tetragonal CsMg4PAs2 [P4/mmm, tetragonal] was studied in GGA-PBEsol, where its lowest optical phonon at the zone centre (negative if imaginary) equals 40.53 cm⁻¹.
PoPBr [P3m1] was studied in PET-MAD-S 1.6+D3(BJ) (machine-learned potential), where its lowest optical phonon at the zone centre (negative if imaginary) equals 83.16 cm⁻¹.
orthorhombic Ca2Rh [Pnma, orthorhombic] was studied in GGA-PBEsol, where its lowest optical phonon at the zone centre (negative if imaginary) equals 47.76 cm⁻¹.
tetragonal ErAuAg [I4mm, tetragonal] was studied in MACE-MPA-0 (machine-learned potential), where its lowest optical phonon at the zone centre (negative if imaginary) equals 85.28 cm⁻¹.
Within GGA-PBEsol, Al3N2As [I-4m2] (-1.5% biaxial strain in the (001) plane) is found to have a lowest optical phonon at the zone centre (negative if imaginary) of 127.0 cm⁻¹.
Within GGA-PBEsol, trigonal BaSb2O6 [P-31m, trigonal] (on the lattice of PbSb2O6) is found to have a lowest optical phonon at the zone centre (negative if imaginary) of 98.91 cm⁻¹, a mean electronic relative permittivity of 3.599, a long-wavelength refractive index (mean over directions) of 1.897 and a birefringence (extraordinary less ordinary index) of -0.150.
Within SevenNet-l3i5 (machine-learned potential), monoclinic Cr8Co6PdPt [P2/m, monoclinic] (remark: doubtful: it relaxed to a cell whose proportions differ from the given one's by over 8%) is found to have a lowest optical phonon at the zone centre (negative if imaginary) of -32.33 cm⁻¹.
Within MACE-MPA-0 (machine-learned potential), cubic UCo4Sn [F-43m, cubic] is found to have a lowest optical phonon at the zone centre (negative if imaginary) of 14.76 cm⁻¹.
orthorhombic Pb3Ni2O5 [Cmmm, orthorhombic] was studied in PET-OMat-S (machine-learned potential), where its lowest optical phonon at the zone centre (negative if imaginary) equals -130.0 cm⁻¹.
Within PET-OMat-S (machine-learned potential), tetragonal ZrNi2Sb2 [I4/mmm, tetragonal] is found to have a lowest optical phonon at the zone centre (negative if imaginary) of 77.69 cm⁻¹.
Within MACE-MPA-0 (machine-learned potential), tetragonal CoCu3Pt4 [P4/mmm, tetragonal] is found to have a lowest optical phonon at the zone centre (negative if imaginary) of 50.00 cm⁻¹.
cubic IrRuO3 [Pm-3m, cubic] was studied in MACE-MPA-0 (machine-learned potential), where its lowest optical phonon at the zone centre (negative if imaginary) equals -353.0 cm⁻¹.
Within PET-OMat-S (machine-learned potential), monoclinic KRbCd2Sb2Cl12 [C2, monoclinic] is found to have a lowest optical phonon at the zone centre (negative if imaginary) of 17.78 cm⁻¹.
tetragonal AuIn3P2Te2 [P-4m2, tetragonal] was studied in r²SCAN, where its lowest optical phonon at the zone centre (negative if imaginary) equals 12.94 cm⁻¹.
Within GGA-PBEsol, trigonal AuPd2NiSn2 [P3m1, trigonal] is found to have a lowest optical phonon at the zone centre (negative if imaginary) of 58.48 cm⁻¹.
Within GGA-PBEsol, Ti4NO [I41md] is found to have a lowest optical phonon at the zone centre (negative if imaginary) of 45.46 cm⁻¹.